intermediate in the aqueous cleavage of the Si-N bond of Si(OH)3-NHSiH3 (a cluster model of silicon nitride) by F⁻, no further explicit waters, etchant at 1 mol/L, associative path; at this point: adduct
functional: ωB97M-V/SMD//B3LYP-D4
bond order (Wiberg) of the Si–N linkage to the departing fragment: 0.72
IAO partial charge of the central Si: 1.86 e
IAO-derived partial atomic charge on the N being displaced: -1.20 e
new-bond Si–F Wiberg index: 0.41